Calculated properties

compound  space group  case  functional  remark  result
gaseous FeH(CO)  -  name: carbonylhydridoiron  binary-encounter-Bethe (BEB) theory on G0W0 levels//ωB97X-D3(BJ)  not checked against measurements  peak total electron-impact ionization cross section 7.73 Å²; electron energy at the peak of the ionization cross section 90 eV
uncovered (0001) face of cobalt  -  intact adsorbed tBuCOOH, areal coverage of 1.19 per square nanometer  r²SCAN on r²SCAN+rVV10 geometries  -  work function with the adsorbate 3.75 eV
gas-phase dissociative ionization e⁻ + ScPhCl2 → ScCl2⁺ + Ph + 2 e⁻  -  -  ωB97M-V//ωB97X-D3(BJ)  not checked against measurements  thermochemical threshold energy at 0 K 10.60 eV
hafnia (HfO<sub>2</sub>)  Pca2<sub>1</sub>  (La<sub>Hf</sub> + V<sub>O</sub>) complex, charge 0, spin 1/2, on the O site with 3 Hf at a mean 2.10 Å, about C1 symmetry, nucleus: Hf with 6 O at 2.03 to 2.21 Å, 3.57 Å from the atom with the most spin  HSE06  hardly checked against measurements for such a metal; the electron may be partly the host's own; the orbital term is left out, and may be large; the isotropic part lacks core polarization  principal ¹⁷⁷Hf hyperfine value (smallest in size) 61.1 MHz; principal ¹⁷⁷Hf hyperfine value (middle in size) 63.8 MHz; principal ¹⁷⁷Hf hyperfine value (largest in size) 91.1 MHz
ordered Ga<sub>0.75</sub>Al<sub>0.25</sub>P  P-43m  Cu<sub>Ga</sub> defect, ordered alloy  r2SCAN  this charge state isn't settled  distance from the Cu atom to its nearest neighbour, P (charge 0) 2.27 Å; displacement of the Cu atom from the lattice site (charge 0) 0.08 Å
SiGe (F-43m) with O replacing 3.12% of the Ge atoms (7.3×10²⁰ cm⁻³)  -  ordered alloy, periodic array of neutral dopants, at the undoped r2SCAN lattice, site symmetry mm2, no spin-orbit coupling  r2SCAN  not checked against measurements  shift of the valence band edge on doping (aligned at the host's cores) -0.115 eV; spectral weight kept by the valence band edge 76 %; share of the valence band edge on O 0.9 %; shift of the conduction band edge on doping (aligned at the host's cores) -0.018 eV; spectral weight kept by the conduction band edge 79 %; share of the conduction band edge on O 2.6 %
α-cristobalite SiO<sub>2</sub>(101) surface with 4.9 single silanol groups per nm²  -  band of the rock of CH3 bonded to C (the highest in wavenumber of 3 such; 4 modes per cell) at the reacting site after the step O-H* + Mo(NtBu)2(NMe2)2 → O-Mo(NtBu)2(NMe2)* + HNMe2, supercell cross-section 1.6 nm²  PBEsol  not checked against measurements; the product may have lower forms; rough, from few k-points  infrared intensity (per cell, summed over both in-plane directions) 5.6 km/mol
HfO<sub>2</sub>/GaN(0001) interface with a nearby nitrogen vacancy  -  4.1 Å into the GaN from interface 1 (Ga-face (0001) GaN against HfO<sub>2</sub>), site bonded to 4 Ga  TASK  one site in one model; one charge is only metastable; the same calculation in HSE06 missed its lab check  transition level above valence band of GaN (+2/+1) -0.07 eV
Nb(110) with 0.8 F/nm² on the terrace  -  etch step *NbO + *F → NbOF(g) (the Nb is an adatom, and takes F from the terrace), 1.23 nm^2 surface supercell  r²SCAN+rVV10  -  Nb-F distance at the transition state (a bond that the reaction forms) 3.06 Å; lower bound on the transition state's imaginary frequency 128 cm-1
bare Ru(0001)  -  C atom (bonded to 3 H and C, and to Ru of the surface) of intact adsorbed W(NtBu)2(NMe2)2, coverage 0.63 per nm²  r²SCAN+rVV10  partly dissociated, with a bond stretched by over 18%; at best metastable, as a reacted form is lower  shortest bond length C-H 1.09 Å; longest bond length C-H 1.13 Å; bond length C-C 1.52 Å; bond length C-Ru (to the surface) 2.59 Å; height above the adsorbate-free surface's top heavy atom 2.6 Å
amorphous InGaZnO<sub>4</sub> slab bearing 6.9 OH per square nanometer of surface  -  band of the Al-O stretch of OH bonded to Al and Zn (mixed with the Al-O stretch of OH bonded to Al and In; one mode per cell) at the reacting site after the step O-AlCl2* + H2O → O-AlCl(OH)* + HCl (earlier: AlCl3 monomer binds at O-H and loses Cl as HCl), supercell cross-section 1.2 nm²  r²SCAN+rVV10  one small patch, and a learned potential made the glass; the product may have lower forms  mean length of the stretching bonds 1.789 Å
hydrogen-terminated InN(000-1) surface  -  reaction GeH4(g) + H* → GeH3* + H2(g) (exchange with a surface group; the molecule's H atom bonds to the surface group's H atom, and the rest of the molecule stays on the surface) at a surface N atom, H-covered to 0.75 monolayer, 1.30 nm² periodic surface cell  rev-vdW-DF2//r²SCAN+rVV10  not checked against measurements  adsorption energy before reaction (negative if bound) -0.26 eV; reaction energy (from the separated reactants to the separated products) 0.16 eV; reaction energy (from the separated reactants to the adsorbed products, before desorption) 0.06 eV; desorption energy of the gaseous product 0.10 eV